At the r2SCAN on HSE06 geometries level, a Mg substitutional neighboring a S substitutional in diamond (carbon) (charge -1, spin 1/2, about Cs symmetry, nucleus: C with 4 C at 1.53 to 1.55 Å, 2.52 Å from the atom with the most spin, mean of 2 alike) (remark: this charge is never the stable one; probably depends on the cell's size; in a test radical the isotropic part was over 25% off the all-electron value) shows an A$_{iso}$(¹³C) of 26.8 MHz and an axial component b of the carbon-13 hyperfine tensor (A∥ = a + 2b) of 0.62 MHz.
According to r2SCAN on HSE06 geometries, an Al substitutional on Si neighboring a Mg substitutional on Si in 4H-silicon carbide (4H polytype, charge -1, spin 1, on the hexagonal site of Si and the quasi-cubic site of Si, about Cs symmetry, nucleus: C with 3 Si at 1.82 to 1.84 Å and 1 Mg at 2.08 Å, 3.4 Å from the atom with the most spin, mean of 2 alike) (remark: in a test radical the isotropic part was over 25% off the all-electron value) has an A$_{iso}$(¹³C) of 9.22 MHz and an axial component b of the carbon-13 hyperfine tensor (A∥ = a + 2b) of 5.40 MHz.